{"compound": "K4O8TlY3", "space_group": "R-3m, rhombohedral", "method": "r²SCAN shifted to the HSE06 gap", "RI at 589 nm (polarization ⊥ c)": 1.98, "refractive index along the c axis at 589 nm": 1.86}
{"compound": "C18H15Cl2NO3", "space_group": "P-1, triclinic", "method": "r²SCAN+rVV10 shifted to the HSE06 gap", "direct absorption onset at α = 1 μm⁻¹ [eV]": 3.44, "computed excess of the optical onset over the energy gap [eV]": 0.17, "direct absorption onset at α = 10 μm⁻¹ [eV]": 3.44, "α_dir(589 nm) [per μm]": 0.00, "maximum theoretical PV efficiency for a 0.5-micrometer-thick absorber (direct absorption only) [%]": 1.4}
{"compound": "K2AcPuSe4", "space_group": "P2/m", "method": "r²SCAN+rVV10", "average Bader charge of K [e]": 0.80, "average Bader charge of Ac [e]": 1.99, "average Bader charge of Pu [e]": 1.76, "average Bader charge of Se [e]": -1.34}
{"compound": "Ca3Ge4", "space_group": "P6_3/m, hexagonal", "method": "DFT-r2SCAN", "electron DOS mass mde [m0]": 3.1, "effective conduction band density of states (300 K) [cm^-3]": 1.4e+20, "energy of the next conduction band above the lowest one [eV]": 0.00, "mh* [m0]": 1.3, "m*_DOS,h [m0]": 3.8, "300 K effective density of valence-band states NV [cm^-3]": 1.8e+20}
{"compound": "C8H32N4O16P4", "space_group": "P-1, triclinic", "method": "r²SCAN+rVV10", "hole effective mass along [10−1] [m0]": 6.6, "hole effective mass mh* at 20° to the [101] axis [m0]": 26}
{"compound": "CuZrF6·4H2O", "space_group": "P2_1/c, monoclinic", "method": "r²SCAN+rVV10", "dE_g/dP [meV/GPa]": -29.7, "computed bandgap volume deformation potential αV [eV]": 0.57, "computed V(∂Eg^dir/∂V) [eV]": 0.50, "d(log moment)/d(log volume)": -0.01, "bulk modulus [GPa]": 19.1}
{"compound": "ordered MgIn0.5Ga0.5", "space_group": "P4/mmm, tetragonal", "method": "DFT-r2SCAN", "Mg–Ga nearest-neighbor distance [Å]": 2.92, "minimum In–In interatomic distance [Å]": 3.14}
{"compound": "NRa", "space_group": "C2/m, monoclinic", "method": "r²SCAN+rVV10", "electron DOS mass mde [m0]": 0.82, "effective conduction band density of states (300 K) [cm^-3]": 1.8e+19, "splitting between the lowest CB and the next like-spin CB [eV]": 0.51, "mh* [m0]": 4.0, "m*_DOS,h [m0]": 5.2, "300 K effective density of valence-band states NV [cm^-3]": 3e+20}
{"compound": "MnO24P6Ta3", "space_group": "P1, triclinic", "method": "r²SCAN+U", "P–O nearest-neighbor distance [Å]": 1.48, "Mn–O nearest-neighbor distance [Å]": 1.91, "Ta–O nearest-neighbor distance [Å]": 1.93}
{"compound": "ordered IrGe0.5Si0.5", "space_group": "P2_1/c, monoclinic", "method": "DFT-r2SCAN", "C44 [GPa]": 90.3, "C55 [GPa]": 81.6, "C66 [GPa]": 98.1, "C15 [GPa]": 13.3, "C25 [GPa]": 5.3, "C35 [GPa]": 12.6}
{"compound": "FeRhPtGa", "space_group": "I-4m2", "method": "DFT-r2SCAN", "density of states at the Fermi level with spin-orbit coupling [per eV per atom]": 0.24}
{"compound": "Cl6Cu2In", "space_group": "C2/c, monoclinic", "method": "r²SCAN+U+rVV10", "copper 3d occupation number per atom": 9.6, "band center ε_3d − EF of occupied Cu states [eV]": -2.74, "indium 5s occupation number per atom": 0.8, "band center ε_5s − EF of occupied In states [eV]": -7.32, "indium 5p occupation number per atom": 1.4, "chlorine 3p occupation number per atom": 5.5}
{"compound": "As2CsCu3K2", "space_group": "R-3m, rhombohedral", "method": "r²SCAN+rVV10", "energy above the hull (EAH) [meV atom⁻¹]": 0.0, "E_coh per atom [eV atom⁻¹]": 3.04, "density [g/cm3]": 4.53}
{"compound": "Co2RuAl3", "space_group": "P4/mmm", "method": "DFT-r2SCAN", "E_f [eV atom⁻¹]": -0.59}
{"compound": "Ba4Si3Br2", "space_group": "P21/c", "method": "r²SCAN+rVV10", "electron effective mass me* along the c direction [m0]": 0.98, "electron effective mass along [010] [m0]": 10, "conduction-band effective mass along the bc-plane normal [m0]": 25}
{"compound": "ordered Cs1.5Rb0.5AgSb", "space_group": "Pm, monoclinic", "method": "r²SCAN+rVV10 shifted to the HSE06 gap", "refractive index at 589 nm for light polarized at 33° to a": 2.73, "index of refraction along b at a wavelength of 589 nm": 3.44, "refractive index at 589 nm at 50° to the c axis": 3.58}